DFT results

* m-ZrO2, Si replacing Zr adjacent to Ta replacing Zr (Si_Zr–Ta_Zr), charge 0, spin 1/2, about C1 symmetry, nucleus: O with 3 Zr at 2.08 to 2.14 Å, 2.79 Å from the atom with the most spin: HSE06 (remark: this charge is never the stable one) atomic p spin population ρp (PAW sphere) 0.021 electrons
* monoclinic HfO2 (space group #14), Ta replacing Hf adjacent to a N interstitial (Ta_Hf–N_i), charge +1, spin 1/2, about C1 symmetry, nucleus: N with 1 O at 1.34 Å, 1 Ta at 2.10 Å and 2 Hf at 2.20 to 2.44 Å, part of the defect and with the most spin: HSE06 (remark: this charge is never the stable one) atomic p spin population ρp (PAW sphere) 0.366 electrons
* theta-Al2O3 (space group C2/m), F on O's site next to Mg on Al's site, charge -1, spin 1/2, on the O site with 3 Al at a mean 1.83 Å and the Al site with 6 O at a mean 1.93 Å, about C1 symmetry, nucleus: O with 4 Al at 1.80 to 1.98 Å, 1.8 Å from the atom with the most spin: HSE06 (remark: this charge is never the stable one) atomic p spin population ρp (PAW sphere) 0.022 electrons